Simulation summary

Yb$_3$Pd$_4$Ge$_4$ (Immm, No. 71) by DFT (PBE) => mean atomic volume 19 Å^3/atom